DFT results

CuBr (Li doping 10^15.1/cm³, Cd doping 10^15/cm³, growth temp. 350°C, anion share 0.75) was studied in VASP (PBEsol with hybrid band edges), where its log10 of the hole concentration in cm⁻³ equals 16.10, its acceptor binding energy equals 0.238 eV and its dopant supersaturation equals -0.556 eV. CdTe-based alloy (ZnTe fraction: 50%, dopant: P, doping level: 10^17.3/cm³, growth temp.: 600 °C, anion share: 0.1) was studied in our DFT code (r2SCAN), where its log10 of the hole concentration in cm⁻³ equals 17.24, its acceptor binding energy equals 0.0472 eV and its dopant supersaturation equals -0.813 eV. MoSe2, doped with 10^20.6 cm⁻³ Nb, grown at 1100 °C with anion share 0.75 was studied in VASP (PBEsol), where its log10 of the hole concentration in cm⁻³ equals 20.60, its acceptor binding energy equals 0.0840 eV, its log10 of the solubility limit in cm⁻³ equals 21.17 and its dopant supersaturation equals -0.406 eV. aluminum-doped 4H-SiC with a doping concentration of 10^18.35 cm⁻³, grown at 1700 °C and anion share 1 was studied in VASP (PBEsol with hybrid band edges), where its log10 of the hole concentration in cm⁻³ equals 16.13, its acceptor binding energy equals 0.354 eV, its decimal logarithm of the compensation charge density in cm⁻³ equals 13.91 and its dopant supersaturation equals -0.906 eV.